First-principles data

compound & space group & system & theory & result \\
\hline
Zr-Ti-Bi compound Zr$_{6}$TiBi$_{2}$ & P$\bar{6}$2m & Hf at the Zr position (14-fold site), x_Hf = 16.7% & r2SCAN & lattice constant a 7.806 Å; lattice constant c 3.944 Å; mean distance from the doped site to its 2 nearest neighbours 2.720 Å; change in volume per atom -0.448 % \\
SrS3 & Aea2 & Lu substituting for Sr, 12.5% Lu & r2SCAN & lattice constant a 7.001 Å; lattice constant b 7.955 Å; lattice constant c 7.024 Å; mean distance from the doped site to its 9 nearest neighbours 3.026 Å; change in volume per atom -2.888 % \\